Within MVS, Mg6CoNiAu4 in I4/mmm, No. 139 is found to have a D(E) averaged from about 0.4 eV below to about 0.4 eV above EF of 0.386 states/eV per atom, a spin polarisation in the vicinity of the Fermi level of -19.68 % and a maximum spin magnetic moment on a single atom of 1.617 μ_B.